{"formula": "reaction Ni(tmeda)Cl* → Ni(tmeda)* + Cl* on Si-terminated NiSi2(111)", "case": "tmeda: tetramethylethylenediamine", "xc": "RPBE//rev-vdW-DF2", "activation energy from the adsorbed reactant [eV]": 0.16}
{"formula": "AlN", "case": "pair made of a missing nitrogen atom and silicon at the aluminum position, net spin moment: 1 μB for charge -1, 0 μB for charge -2, metastable defect configuration for charge -2", "xc": "DD-r²SCAN", "remark": "one charge is never the lowest (negative U); a lower electronic state was found; such values missed their lab check", "Franck–Condon shift dFC in charge state -1, from the geometry of charge state -2 [eV]": 0.77, "SHR in charge state -1, from the geometry of charge state -2": 13, "effective phonon energy at charge -1, -1/-2 configuration coordinate [meV]": 53, "Franck–Condon shift dFC in charge state -2, from the geometry of charge state -1 [eV]": 0.74, "SHR in charge state -2, from the geometry of charge state -1": 12, "effective phonon energy at charge -2, -1/-2 configuration coordinate [meV]": 53}
{"formula": "amorphous-phase Ga2O3", "case": "O atom (bonded to 3 Ga; 3.21 Å from the defect) at an O vacancy (charge +2; the missing O was bonded to 4 Ga; nearest metals Ga at 2.1 Å, Ga at 2.1 Å, Ga at 2.3 Å, Ga at 2.4 Å and Ga at 3.1 Å)", "xc": "HSE06 on r²SCAN geometries", "remark": "such values missed their lab check; a learned potential made the glass", "¹⁷O quadrupolar coupling constant C_Q [MHz]": 6.89}
{"formula": "reaction Ir(cod)(Cp)* → Ir(Cp)* + cod* on Ir(211) precovered with 1.6 (Cp) per nm²", "case": "1.82 nm² cell, cod: 1,5-cyclooctadiene", "xc": "rev-vdW-DF2", "remark": "this method missed its lab check on clean surfaces' barriers; an adsorbate's ring lies on the surface, and has nearly left its metal; the barrier may be far too high, as the path may not begin at the reactant's lowest pose; the path may rise further; only an estimate, as no saddle converged", "activation energy from the adsorbed reactant [eV]": 2.77}
{"formula": "gas-phase dissociative electron attachment e⁻ + SeMe(tBu) → SeMe + tBu⁻", "xc": "CCSD(T)//ωB97X-D3(BJ)", "remark": "not checked against measurements", "reaction threshold energy from thermochemistry at 0 K [eV]": 2.56}
{"formula": "GaP", "case": "pair made of a hydrogen interstitial and oxygen at the phosphorus position, charge 0, C3v symmetry, local vibrational mode: the 3rd highest of 4, shared by the defect's O and H, 2-fold degenerate", "xc": "PBEsol at r²SCAN's lattice", "remark": "the cell may be too small", "harmonic mode frequency ω (64-site supercell, Brillouin zone sampled at one point) [cm-1]": 422}
{"formula": "interstitial hydrogen near the HfO2/Ge(001) heterointerface", "case": "1.2 Å into the Ge from interface 2, the lower (001) face of Ge against HfO2, bonded to 1 O at charge +1, bonded to 1 O at charge -1", "xc": "HSE06", "remark": "one site in one model; a metastable level; includes a wider rearrangement of the stack; the H stays a proton, with its electrons on the stack's own atoms; its depth differs with its charge; this method missed its lab check", "thermodynamic charge-state transition energy (0/-1) from the top of the germanium valence band [eV]": 0.25, "EC − Et (0/-1, Ge) [eV]": 0.41, "0/-1 CTL referenced to the VBM of amorphous HfO2 [eV]": 2.06, "trap depth below the conduction band of amorphous HfO2, 0/-1 transition [eV]": 3.50}
{"formula": "amorphous In-Zn oxide (In:Zn = 1:5)", "case": "Zn atom (bonded to 4 O at 1.96 to 2.05 Å), defect-free, quenched sample 5", "xc": "r2SCAN", "remark": "such values missed their lab check; a learned potential made the glass", "⁶⁷Zn NMR quadrupolar coupling parameter C_Q [MHz]": -18.9, "quadrupolar asymmetry parameter ηQ": 0.24}
{"formula": "reaction 1/2 [Cu(Me-amd)]2(g) + 1/2 AlI3(g) → Cu(s) + 1/2 AlI(g) + CH3CHNCH3(g) + HCN(g) + HI(g)", "case": "Me-amd: N,N'-dimethylacetamidinate", "xc": "rev-vdW-DF2", "remark": "this method missed its lab check, putting depositions too far uphill", "electronic reaction energy ΔEr [eV]": 3.03, "reaction free energy at 200 °C with each gas at 1 bar [eV]": 0.86, "reaction free energy at 300 °C with each gas at 1 bar [eV]": 0.47, "reaction free energy at 400 °C with each gas at 1 bar [eV]": 0.08}
{"formula": "WCl5 on an initially clean (110) surface of In0.5Ga0.5As", "case": "adsorbed without dissociation, 0.69/nm²", "xc": "r²SCAN+rVV10", "remark": "the gap nearly closes, so it's sensitive to the cell and method; the alloy is an ordered stand-in", "closest bonding distance of adsorbate Cl to surface In [Å]": 2.73, "closest bonding distance of adsorbate W to surface As [Å]": 2.65, "closest bonding distance of adsorbate Cl to surface Ga [Å]": 2.58, "largest W-Cl bond length change upon adsorption [Å]": 0.195}
{"formula": "GeCl4 + SiHCl → GeCl3SiHCl2 (insertion, gas phase)", "xc": "ωB97M-V//ωB97X-D3(BJ)", "remark": "this method missed its lab check on activation energies", "enthalpy of activation at 298 K (singlet pathway, from separated reactants) [kJ/mol]": 4.3}
{"formula": "SiH(NMe2)3 adsorbed on bare GaAs(110)", "case": "coverage 0.74 per nm², intact", "xc": "HSE06-D3//r²SCAN+rVV10", "remark": "the same calculation in r2SCAN+rVV10 missed its lab check", "adsorption energy, negative when adsorption is favourable [eV]": -1.21}
{"formula": "cubic Si", "sg": "Fd-3m, cubic", "case": "gold interstitial at the 90° Shockley partial, Burgers vector 1/6⟨112⟩, line along ⟨110⟩, glide plane (111), core structure: glide set, with the double-period reconstruction, one defect per 15.4 Å of line", "xc": "r2SCAN", "distance between Au and its closest neighboring atom at the core, charge +1 [Å]": 2.42, "Loewdin partial charge of the gold atom at the dislocation core, for overall defect charge +1 [e]": 0.66, "core-centre distance of the minimum-energy site, charge +1 [Å]": 1.6, "ΔV/V (Voronoi) of its most favorable site in the clean core (q = +1) [%]": 1.7}
{"formula": "gaseous Ga(O)H", "case": "name: hydridooxogallium", "xc": "binary-encounter-Bethe (BEB) theory on Hartree-Fock orbitals with an ωB97M-V threshold", "remark": "this method missed its lab check", "maximum total electron ionization cross section σ_max [Å²]": 5.38}
{"formula": "adsorbate-free Ag(111)", "case": "reaction CoCp(CO)2 → Co(C5H5)(CO)* + CO* (dissociative adsorption), 1.15 nm² slab cell", "xc": "r²SCAN+rVV10", "TS bond length of the Co–C bond that is cleaved [Å]": 2.69, "lower bound on ν‡ (imaginary mode, absolute value) [cm-1]": 140}
{"formula": "amorphous 2:1:3 indium-gallium-zinc oxide", "case": "Ga atom (neighbours O at 1.85, 1.92, 1.96, 1.99 and 2.00 Å; nearest metal Zn at 2.85 Å), defect-free, melt-quenched sample 6", "xc": "LAK ΔSCF on r²SCAN geometries", "remark": "not checked against measurements; a learned potential made the glass", "core-electron binding energy shift ΔCEBE of Ga 2p from the Ga mean in the defect-free film [eV]": -0.30}
{"formula": "orthorhombic TiSi", "sg": "Pnma, orthorhombic", "case": "Re solute, rich limits from the elemental reference phases or the onset of spontaneous vacancy formation, neglecting secondary compound phases", "xc": "r2SCAN", "remark": "this method missed its lab check", "equilibrium activation energy Q for diffusion via Ti vacancies in the Ti-rich limit, measured from its lowest-energy site [eV]": 7.52, "activation energy for Ti-vacancy-mediated diffusion at equilibrium under Si-rich conditions, referenced to the most stable site [eV]": 4.91}
{"formula": "tetragonal MoSi2", "sg": "I4/mmm, tetragonal", "case": "(001) cleavage through a layer of substitutional Ge on Si sites, C11b, Ge areal density 2.44 atoms/nm², i.e. 1 per 4 primitive cells of the cleavage plane, no net charge, cleavage between layers separated by 1.33 Å, symmetric Si termination", "xc": "r²SCAN+rVV10 on r²SCAN geometries", "remark": "not checked against measurements", "segregation energy per Ge atom from the bulk to the relaxed fracture surface (negative for an embrittler) [eV]": -0.84, "relative change in relaxed work of separation with respect to the pure crystal [%]": -6.0, "ideal work of separation to form two relaxed surfaces [J/m^2]": 5.15}
{"formula": "hydroxylated anatase TiO2(001), with 4.7 terminal OH per nm²", "case": "N atom (in C11H24N3Zr; bonded to 2 C and Zr; N-C 1.44 to 1.45 Å, N-Zr 2.02 Å) of reacted ZrCp(NMe2)3 (turned into C11H24N3Zr (with H from the slab, on O)), coverage 0.78 per nm²", "xc": "PBEsol ΔSCF on r²SCAN+rVV10 geometries", "remark": "its lab check passed, but had no case like this; the real surface's full reconstruction is left out; other products may be lower", "EB(N 1s) (adsorbate-free surface E_vac = 0, calibrated to one experimental line) [eV]": 403.06}
{"formula": "2-atom tin cluster adsorbed on θ-TaN(0001) whose next N sites are all filled by NH", "case": "energetically best arrangement flat on the substrate", "xc": "PBEsol", "remark": "an idealized termination", "closest Sn···Sn contact within the cluster [Å]": 3.18, "closest contact with a surface N atom [Å]": 2.17, "net Bader charge of the cluster [e]": 1.41, "Σm_Hirshfeld over the cluster atoms (spin only) [μB]": 0.0, "cluster–support adhesion energy, E_adh (gas-phase cluster fixed in the adsorbed geometry as reference, positive for binding) [eV]": 2.36}
{"formula": "clean (1-102) face of Al2O3 in the alpha phase", "case": "N atom (bonded to 2 C, and to Al of the surface) of intact adsorbed pyridine, adsorbate coverage of 0.82 per nm²", "xc": "PBEsol ΔSCF on r²SCAN+rVV10 geometries", "EB(N 1s) (adsorbate-free surface E_vac = 0, calibrated to one experimental line) [eV]": 405.63}
{"formula": "4H-SiC", "sg": "P63mc", "case": "Ti on Si's site next to interstitial H, 4H polytype, charge 0, spin 1/2, on the quasi-cubic site of Si, about Cs symmetry, nucleus: C with 4 Si at 1.89 to 1.91 Å, 5.15 Å from the atom with the most spin", "xc": "r²SCAN on HSE06 geometries", "remark": "this charge is never the stable one", "net unpaired spin inside the atomic Voronoi polyhedron [electrons]": 0.012}
{"formula": "hydroxylated (101) face of α-cristobalite SiO2 with 4.9 OH nm⁻² present as single silanols", "case": "band of the Si-O stretch of OH bonded to Si (one mode per cell) at the reacting site after the step O-SiMe3* + MgCp2 → O-Mg(C5H5)* + Si(C5H5)Me3 (earlier: SiMe3(NMe2) binds at O-H and loses NMe2 as HNMe2), lateral cell size 1.6 nm²", "xc": "rev-vdW-DF2", "remark": "the product may have lower forms", "average bond length for the stretching mode [Å]": 1.643}
{"formula": "fluorinated (-111) facet of m-ZrO2 carrying 18.0 F per square nanometre", "case": "reaction Zr* + 4 F* + Zn(C2H5)2(g) → Zr vacancy + ZrF3(C2H5)(g) + ZnF(C2H5)(g) at a top Zr atom (originally bonded to 6 F; already out on the surface, 6.4 Å from its lattice site), restructured surface, 1.33 nm² supercell", "xc": "ωB97M-V//r²SCAN+rVV10", "remark": "r2SCAN+rVV10 missed its lab check on which materials etch; the surface has many rebuilt forms, and lower ones may exist; the surface is metastable, as it has a lower form", "total reaction energy per atom removed [eV]": 3.68}